Formula & Symmetry & Theory & Result \\
\hline
Ag2Zr3OF12 & R-3m & r2SCAN shifted to the HSE06 gap & long-wavelength refractive index 1.67; optical permittivity ε_opt 2.78; n(589 nm) 1.68; Δn (long-wavelength limit) 0.022; birefringence at a wavelength of 589 nm 0.023; reciprocal dispersive power 63 \\
PbBeGeO4 & Cm & r2SCAN shifted to the HSE06 gap with spin–orbit coupling & long-wavelength refractive index 1.94; optical permittivity ε_opt 3.76; n(589 nm) 1.99; Δn (long-wavelength limit) 0.035; birefringence at a wavelength of 589 nm 0.045; reciprocal dispersive power 27 \\
Sr5PoSe4 & I4/m & r2SCAN+rVV10 shifted to the HSE06 gap & long-wavelength refractive index 2.24; optical permittivity ε_opt 5.03; n(589 nm) 2.37; Δn (long-wavelength limit) 0.000; birefringence at a wavelength of 589 nm 0.001; reciprocal dispersive power 12 \\
AgMoAsO6 & P-31c & r2SCAN shifted to the HSE06 gap & long-wavelength refractive index 2.50; optical permittivity ε_opt 6.27; n(589 nm) 2.74; Δn (long-wavelength limit) 0.175; birefringence at a wavelength of 589 nm 0.116; absorption threshold for vertical transitions at α = 1 μm⁻¹ 1.29 eV \\
M'-TmTaO4 & - & r2SCAN shifted to the HSE06 gap & long-wavelength refractive index 2.04; optical permittivity ε_opt 4.17; n(589 nm) 2.08; Δn (long-wavelength limit) 0.106; birefringence at a wavelength of 589 nm 0.114; reciprocal dispersive power 44 \\
silver indium gallium sulfide (Ag2InGaS4) & I-4 & r2SCAN shifted to the HSE06 gap & long-wavelength refractive index 2.44; optical permittivity ε_opt 5.98; n(589 nm) 2.73; Δn (long-wavelength limit) 0.036; birefringence at a wavelength of 589 nm 0.118; absorption threshold for vertical transitions at α = 1 μm⁻¹ 1.95 eV \\
NaSnBrF2 & P21/m & r2SCAN shifted to the HSE06 gap & long-wavelength refractive index 1.86; optical permittivity ε_opt 3.46; n(589 nm) 1.92; Δn (long-wavelength limit) 0.183; birefringence at a wavelength of 589 nm 0.219; reciprocal dispersive power 19 \\
strontium gallium hafnium oxide (Sr3Ga2HfO8) & P-3m1 & r2SCAN shifted to the HSE06 gap & long-wavelength refractive index 1.85; optical permittivity ε_opt 3.43; n(589 nm) 1.88; Δn (long-wavelength limit) 0.069; birefringence at a wavelength of 589 nm 0.071; reciprocal dispersive power 42 \\
Rb3La(PO4)2 & P-3m1 & r2SCAN shifted to the HSE06 gap & long-wavelength refractive index 1.62; optical permittivity ε_opt 2.63; n(589 nm) 1.64; Δn (long-wavelength limit) 0.003; birefringence at a wavelength of 589 nm 0.004; reciprocal dispersive power 60 \\
sodium manganese hafnium telluride (Na2MnHfTe4) & P2/m & r2SCAN+rVV10 shifted to the HSE06 gap & long-wavelength refractive index 3.12; optical permittivity ε_opt 9.71; n(589 nm) 3.40; Δn (long-wavelength limit) 0.638; birefringence at a wavelength of 589 nm 0.452; absorption threshold for vertical transitions at α = 1 μm⁻¹ 0.73 eV \\
cesium rhodium telluride (CsRhTe2) & R-3m & r2SCAN+rVV10 shifted to the HSE06 gap & long-wavelength refractive index 3.53; optical permittivity ε_opt 12.5; n(589 nm) 3.85; Δn (long-wavelength limit) 0.779; birefringence at a wavelength of 589 nm 0.823; absorption threshold for vertical transitions at α = 1 μm⁻¹ 1.21 eV \\
cesium sodium bismuth phosphide (Cs4Na2BiP) & P-6m2 & r2SCAN shifted to the HSE06 gap with spin–orbit coupling & long-wavelength refractive index 2.83; optical permittivity ε_opt 8.02; n(589 nm) 2.59; Δn (long-wavelength limit) 0.174; birefringence at a wavelength of 589 nm 0.183; absorption threshold for vertical transitions at α = 1 μm⁻¹ 0.81 eV \\
K4I2O9 & P63/mmc & r2SCAN shifted to the HSE06 gap & long-wavelength refractive index 1.67; optical permittivity ε_opt 2.80; n(589 nm) 1.70; Δn (long-wavelength limit) 0.041; birefringence at a wavelength of 589 nm 0.047; reciprocal dispersive power 40 \\
BaInAlTe4 & P4/nbm & r2SCAN+rVV10 shifted to the HSE06 gap & long-wavelength refractive index 2.63; optical permittivity ε_opt 6.94; n(589 nm) 3.00; Δn (long-wavelength limit) 0.244; birefringence at a wavelength of 589 nm 0.377; absorption threshold for vertical transitions at α = 1 μm⁻¹ 2.03 eV \\
BaAgPoF & P4/nmm & r2SCAN+rVV10 shifted to the HSE06 gap & long-wavelength refractive index 2.62; optical permittivity ε_opt 6.89; n(589 nm) 2.94; Δn (long-wavelength limit) 0.098; birefringence at a wavelength of 589 nm 0.179; absorption threshold for vertical transitions at α = 1 μm⁻¹ 1.72 eV \\
NaLiIn2Cl4 & P1 & r2SCAN+rVV10 shifted to the HSE06 gap & long-wavelength refractive index 2.11; optical permittivity ε_opt 4.46; n(589 nm) 2.36; Δn (long-wavelength limit) 0.275; birefringence at a wavelength of 589 nm 0.671; absorption threshold for vertical transitions at α = 1 μm⁻¹ 1.87 eV \\